Calculated properties

r²SCAN predicts that tetragonal Hf$_{6}$Zn$_{4}$InPb (I4/mmm) has an average DOS within approximately ±0.4 eV of the Fermi level of 0.682 states/eV per atom, a shear modulus (VRH average) of 49.79 GPa, a modulus of elasticity (Hill average) of 129.6 GPa, a frequency of the highest optical mode at Γ in the computed cell of 190.6 cm^-1, a mixing energy relative to Hf$_{3}$Zn$_{2}$In and Hf$_{3}$Zn$_{2}$Pb in the P4/mmm structure of -0.991 meV/atom and a VRH Poisson's ratio of 0.301.

rSCAN gives tetragonal Ni$_{4}$GeSi (P4mm) an average DOS within approximately ±0.4 eV of the Fermi level of 0.290 states/eV per atom.

HSEsol gives Ga substituting for Zn in rhombohedral Rh$_{2}$ZnSn$_{4}$ (R$\bar{3}$m) (1 of 4 replaced) an average DOS within approximately ±0.4 eV of the Fermi level of 0.321 states/eV per atom.

MS-PBEl predicts that a neutral missing Mo atom (next to 3 N) in monoclinic Ti$_{2}$Mo$_{6}$CN$_{3}$ (C2) (36-atom supercell) has an average DOS within approximately ±0.4 eV of the Fermi level of 0.500 states/eV per atom.

PBEsol gives a neutral Sn-on-Sc antisite defect in cubic ScCoCuSn (F$\bar{4}$3m) (32-atom supercell) (remark: doubtful: the cells may differ in a second way, such as a distortion that only some of them made, so their differences needn't come from the stated change) an average DOS within approximately ±0.4 eV of the Fermi level of 0.652 states/eV per atom.

WC gives CsZn4PAs2 (P4/mmm) an average DOS within approximately ±0.4 eV of the Fermi level of 0.091 states/eV per atom.

SG4 gives a neutral missing Au atom (site 2 of 2) in rhombohedral Ba$_{6}$PtAu$_{2}$P (R3) (40-atom supercell) an average DOS within approximately ±0.4 eV of the Fermi level of 0.792 states/eV per atom.

HSE06 predicts that La3Pt2Ge2 (Immm) has an average DOS within approximately ±0.4 eV of the Fermi level of 0.562 states/eV per atom.

HSE06 predicts that trigonal TiHf$_{2}$C$_{2}$N (P3m1) has an average DOS within approximately ±0.4 eV of the Fermi level of 0.158 states/eV per atom.

PBEsol predicts that Cr substituting for vanadium in tetragonal Zr$_{2}$VAuN (P4/mmm) (x_Cr = 12.5%) (remark: doubtful) has an average DOS within approximately ±0.4 eV of the Fermi level of 0.665 states/eV per atom, a near-E$_{F}$ spin polarization of -2.21 %, a net magnetic moment of the simulation cell (spin only) of 0.625 μ_B and a largest single-site spin moment (m$_{max}$) of 0.764 μ_B.

r²SCAN predicts that Al2Mo4W (R3m) has an average DOS within approximately ±0.4 eV of the Fermi level of 0.758 states/eV per atom and a mixing energy relative to Al$_{2}$W$_{5}$ and Al$_{2}$Mo$_{5}$ in the R$\bar{3}$m structure of -18.27 meV/atom.

HSE06 predicts that Fe substituting for Co (14-fold site) in monoclinic Co$_{5}$Al$_{6}$ (C2/m) (1 of 15 replaced) has an average DOS within approximately ±0.4 eV of the Fermi level of 0.247 states/eV per atom.

r²SCAN gives Re substituting for Mo (next to 8 W) in orthorhombic TaW$_{3}$Mo$_{4}$ (Pmmm) (1 of 16 replaced) an average DOS within approximately ±0.4 eV of the Fermi level of 0.441 states/eV per atom.

PBEsol gives a neutral missing Hf atom (site 1 of 2) in rhombohedral BaHf$_{4}$S$_{8}$ (R$\bar{3}$m) (26-atom supercell) (remark: doubtful) an average DOS within approximately ±0.4 eV of the Fermi level of 0.364 states/eV per atom.

revTPSS predicts that a neutral C-on-B antisite defect in tetragonal CaPt$_{2}$B$_{2}$C (I4/mmm) (30-atom supercell) has an average DOS within approximately ±0.4 eV of the Fermi level of 0.183 states/eV per atom.

PBEsol gives a neutral Ni-on-In antisite defect in tetragonal NiAu$_{2}$In (P4/mmm) (32-atom supercell) an average DOS within approximately ±0.4 eV of the Fermi level of 0.522 states/eV per atom.

PBEsol gives a neutral Hf vacancy (site 4 of 5) in Hf12Al3Sn (P4/mmm) (32-atom cell) an average DOS within approximately ±0.4 eV of the Fermi level of 0.867 states/eV per atom.

MS0 predicts that Ca substituting for Pt (site 2 of 2) in D024 TiPt$_{3}$ (P6$_{3}$/mmc) (1 of 24 replaced) has an average DOS within approximately ±0.4 eV of the Fermi level of 0.500 states/eV per atom.

rVV10 predicts that a neutral missing Se atom (site 3 of 7) in trigonal Sn$_{2}$Pt$_{3}$S$_{3}$Se$_{7}$ (P3m1) (45-atom supercell) has an average DOS within approximately ±0.4 eV of the Fermi level of 0.206 states/eV per atom.

r²SCAN gives Ir substituting for Co in monoclinic Y$_{3}$Fe$_{7}$Co$_{2}$ (C2/m) (1 of 6 replaced) an average DOS within approximately ±0.4 eV of the Fermi level of 0.697 states/eV per atom, a near-E$_{F}$ spin polarization of -54.26 %, a net magnetic moment of the simulation cell (spin only) of 54.34 μ_B and a largest single-site spin moment (m$_{max}$) of 2.767 μ_B.

r2SCAN+D3(BJ)-ATM+SOC predicts that monoclinic Ca$_{4}$IrCu (C2/c) has an average DOS within approximately ±0.4 eV of the Fermi level of 0.509 states/eV per atom.

HSE06 predicts that O substituting for B in orthorhombic NiB (Cmcm) (x_O = 8.33%) has an average DOS within approximately ±0.4 eV of the Fermi level of 0.219 states/eV per atom.

r²SCAN gives triclinic Pd$_{5}$S$_{2}$ (P$\bar{1}$) an average DOS within approximately ±0.4 eV of the Fermi level of 0.561 states/eV per atom.

rVV10 predicts that Au substituting for Sn (site 1 of 7) in tetragonal CdSn$_{7}$O$_{8}$ (P4mm) (1 of 14 replaced) (remark: doubtful: the cells may differ in a second way, such as a distortion that only some of them made, so their differences needn't come from the stated change) has an average DOS within approximately ±0.4 eV of the Fermi level of 0.116 states/eV per atom.

HISS gives tetragonal Lu$_{2}$Ni$_{2}$In (P4/mbm) an average DOS within approximately ±0.4 eV of the Fermi level of 0.389 states/eV per atom.

r²SCAN predicts that F substituting for C (site 2 of 2) in Ta$_{4}$AlC$_{3}$ MAX phase (x_F = 4.17%) has an average DOS within approximately ±0.4 eV of the Fermi level of 0.301 states/eV per atom.

r2SCAN+SOC predicts that Sr substituting for Pa in tetragonal PaP$_{2}$ (P4/nmm) (1 of 8 replaced) (remark: doubtful) has an average DOS within approximately ±0.4 eV of the Fermi level of 0.640 states/eV per atom.

PBEsol predicts that a neutral Zn-on-In antisite defect (site 2 of 3) in tetragonal Ba$_{2}$Zn$_{3}$In$_{4}$Sn (P$\bar{4}$m2) (30-atom supercell) has an average DOS within approximately ±0.4 eV of the Fermi level of 0.387 states/eV per atom.

PBEsol predicts that a neutral Pt vacancy (8-fold site) in Hf5Pt3 (I4/mcm) (32-atom cell) has an average DOS within approximately ±0.4 eV of the Fermi level of 1.062 states/eV per atom.

SOGGA11 predicts that orthorhombic BaZn$_{2}$Al$_{5}$ (Immm) has an average DOS within approximately ±0.4 eV of the Fermi level of 0.292 states/eV per atom.

r²SCAN predicts that orthorhombic Nb$_{5}$SnGe$_{2}$ (Fmmm) has an average DOS within approximately ±0.4 eV of the Fermi level of 0.420 states/eV per atom.

r2SCAN+SOC gives tetragonal IrPd$_{2}$Zn$_{5}$ (I4/mmm) an average DOS within approximately ±0.4 eV of the Fermi level of 0.281 states/eV per atom.